Computed values

* Sc2 Sn1 Te4 (space group C2/m), wavelength: 193: HSE06 hybrid DFT refractive index at 193 nm on HSE06's bands 1.27, birefringence at 193 nm on HSE06's bands 0.246
* Cl1 N1 O3 (space group P212121): HSE06 hybrid DFT calculated least direct gap 5.00 eV
* C2 Si1 Ti4 (space group Cmcm), (1 1 2) facet: r2SCAN meta-GGA surface energy 2.34 J/m2
* Ge1 In4 Nd3 (space group I4/mcm), spin polarisation off: r2SCAN meta-GGA energy of formation -0.71 eV/atom
* NiIrB (space group P21/m): r2SCAN meta-GGA net moment 0.00 μB/atom
* Ag10 Ca1 Zn2 (space group Fmmm): r2SCAN meta-GGA net moment 0.00 μB/atom
* CaCu4Al8 (space group I4/mmm): r2SCAN meta-GGA calculated band gap 0.00 eV
* Cu1 La1 Mg4 (space group P-62m), (20-21) facet: r2SCAN meta-GGA surface energy 0.95 J/m2
* CaBiTaO5 (space group Pbca): HSE06 hybrid DFT calculated least direct gap 4.38 eV, density 7.35 g/cm³, energy above competing phases 22 meV/atom
* ordered GaSe0.75S0.25 (space group P63mc): strained cells' stresses (r2SCAN+rVV10) longitudinal modulus, as AMSET was given it 60 GPa
* Bi2 Ca4 O1 (space group I4/mmm): r2SCAN's bands fitted to HSE06's (with spin-orbit coupling) band gap of the bands used, in HSE06 with spin-orbit coupling 0.90 eV
* β-VTeO4 (space group P21/c): r2SCAN+DMFT at 600 K with no U on the anions, paramagnetic, at long wavelengths long-wave refractive index by DMFT 2.28
* wollastonite (CaSiO3) (space group P-1): r2SCANh (remark: without LO-TO splitting) top optical phonon 1083 cm-1
* Co4 Ga1 Ge1 Mn2 (space group R-3m): r2SCAN meta-GGA energy of formation -0.26 eV/atom
* CrVO4-type TiPO4 (space group Cmcm), gap: HSE06, wavelength: 193, thickness: 500: r2SCAN+U calculated Kane energy of the transition across the least direct gap 0.00 eV
* Mg2NiNb2O8 (space group C2/c): HSE06, on the structure from r2SCAN+U, of the electrons alone, at long wavelengths birefringence 0.077, refractive index 2.038